Computed values

SrPdZn₄ [#216], fixed SrPdAu₄ cell
functional: PBEsol
calculated band gap: 0.00 eV

Ga₂AlP₂As [#8], +1.6% axial strain in the [100] direction
functional: DD-PBE0
calculated band gap: 1.89 eV